{"formula": "SrCuBi", "sg": "No. 187", "xc": "PET-MAD-S 1.6 (machine-learned potential)", "ΔEf [eV atom⁻¹]": -0.6}
{"formula": "ordered Sn0.2Si0.8C", "sg": "No. 156", "xc": "DFT (PBEsol)", "c33 [GPa]": 487.6, "c44 [GPa]": 123.1, "Hill-averaged Poisson ratio": 0.196, "empirically estimated Vickers hardness [GPa]": 22.81, "polycrystalline longitudinal sound velocity [km/s]": 9.702, "polycrystalline transverse sound velocity [km/s]": 5.966}
{"formula": "Y5CoHg4", "sg": "P4/mmm", "case": "at 2 GPa", "xc": "DFT (r2SCAN)", "V/N [Å³ per atom]": 24}
{"formula": "Si4CSn3", "sg": "No. 160", "case": "under 2 GPa", "xc": "DFT (PBEsol)", "V/N [Å³ per atom]": 22}
{"formula": "C12H8N2O4", "sg": "No. 2", "xc": "HSE06+D3", "calculated energy gap [eV]": 3.4}
{"formula": "IBrCl2", "sg": "No. 2", "xc": "r2SCAN+D4", "electron effective mass m* [m_e]": 0.61}
{"formula": "HfV4Mo", "sg": "No. 65", "xc": "DFT (PBEsol)", "Debye temperature from elastic wave velocities [K]": 359.3}
{"formula": "Ru2Ir2Co", "sg": "R3m", "xc": "MACE-MPA-0 (machine-learned potential)", "bulk modulus B [GPa]": 310}
{"formula": "Sc6P2SbAs3", "sg": "No. 8", "xc": "DFT (r2SCAN)", "ΔEf [eV atom⁻¹]": -1.5}
{"formula": "Mn3Pd4", "sg": "No. 12", "xc": "DFT (r2SCAN)", "remark": "not the ground state", "average distance from the Mn site to its 12 nearest neighbors [Å]": 2.781}
{"formula": "LaYSbBi", "sg": "No. 160", "case": "+2% uniaxial strain parallel to [11-20]", "xc": "WC", "density of states within about 0.2 eV of the Fermi energy [states/eV per atom]": 0.160, "mean carrier speed at the Fermi energy [10⁵ m/s]": 5.857}
{"formula": "In4Ga2AlAs7", "sg": "C2", "case": "-0.8% biaxial strain in the (001) plane", "xc": "hybrid DFT (HSE06)", "calculated direct gap Eg,dir [eV]": 0.978, "strain energy [meV per atom]": 1.241, "mean in-plane stress σ∥ (positive = tensile) [GPa]": -1.034}